Calculated properties

We ran PBEsol, with the gap widened to HSE06's on Zn2GeSiAs4 in #82 (carriers: electrons) and found that its electronic part of the relative permittivity after widening the bandgap to that of HSE06 is 11.7 and its ε_static (E_g widened to the HSE06 value) is 13.3.
We ran PBEsol, with the gap widened to HSE06's on BaAgP in P63/mmc and found that its electronic part of the relative permittivity after widening the bandgap to that of HSE06 is 15.0 and its ε_static (E_g widened to the HSE06 value) is 29.8.
When Zr2N2Se in P63/mmc is calculated with PBEsol, with the gap widened to HSE06's, the electronic part of the relative permittivity after widening the bandgap to that of HSE06 is 9.2 and the ε_static (E_g widened to the HSE06 value) is 23.4.
We ran PBEsol, with the gap widened to HSE06's on Be2GeSiP4 in #82 and found that its electronic part of the relative permittivity after widening the bandgap to that of HSE06 is 8.9 and its ε_static (E_g widened to the HSE06 value) is 10.1.
When CaHgO2 in #166 is calculated with PBEsol, with the gap widened to HSE06's, the electronic part of the relative permittivity after widening the bandgap to that of HSE06 is 3.8 and the ε_static (E_g widened to the HSE06 value) is 7.5.
We ran PBEsol, with the gap widened to HSE06's on RbNaTa2O6 in #123 and found that its electronic part of the relative permittivity after widening the bandgap to that of HSE06 is 4.6 and its ε_static (E_g widened to the HSE06 value) is 357.9.
When MgAl2GeN4 in Pmn21 (carriers: electrons) is calculated with PBEsol, with the gap widened to HSE06's, the electronic part of the relative permittivity after widening the bandgap to that of HSE06 is 4.2 and the ε_static (E_g widened to the HSE06 value) is 8.3.
We ran PBEsol, with the gap widened to HSE06's on AgAl3Sb2Te2 in #115 and found that its electronic part of the relative permittivity after widening the bandgap to that of HSE06 is 8.7 and its ε_static (E_g widened to the HSE06 value) is 10.3.
When MgZn3Se4 in #121 is calculated with PBEsol, with the gap widened to HSE06's, the electronic part of the relative permittivity after widening the bandgap to that of HSE06 is 5.6 and the ε_static (E_g widened to the HSE06 value) is 8.6.
We ran PBEsol, with the gap widened to HSE06's on Mg2SnSiN4 in I-42m and found that its electronic part of the relative permittivity after widening the bandgap to that of HSE06 is 4.7 and its ε_static (E_g widened to the HSE06 value) is 8.8.
When Cs3Ag3P2 in #166 is calculated with PBEsol, with the gap widened to HSE06's, the electronic part of the relative permittivity after widening the bandgap to that of HSE06 is 6.3 and the ε_static (E_g widened to the HSE06 value) is 12.4.
When chalcopyrite MgSnAs2 in I-42d is calculated with PBEsol, with the gap widened to HSE06's, the electronic part of the relative permittivity after widening the bandgap to that of HSE06 is 9.6 and the ε_static (E_g widened to the HSE06 value) is 12.1.